DFT results

Crystal & Space group & Case & Functional & Result \\
\hline
orthorhombic ScAgSe$_{2}$ (scandium silver selenide) & P2$_{1}$2$_{1}$2$_{1}$ & (001) slab, 19.6 Å film & DFT-HSE06 & surface energy per unit area 0.40 J m⁻² \\
monoclinic CsPd$_{2}$F$_{5}$ (cesium palladium fluoride) & C2/c & neutral F vacancy defect (VF) (site 2 of 2), 32-atom cell & DFT-PBEsol & density of states N(E) averaged over approximately E$_{F}$ ± 0.4 eV 0.443 states/eV per atom \\